Computed values

Crystal  System  Functional  Remark  Energy relative to 0.375 perovskite SrTiO3 + 0.625 perovskite CaTiO3 [meV per formula unit]
Ca-substituted perovskite SrTiO3 (5 Ca on Sr sites per 8 formula units)  single quasi-random supercell, zero stress  GGA-PBEsol  not checked against measurements; the perovskite cell's tilts and polarity may come from its cation order  59.6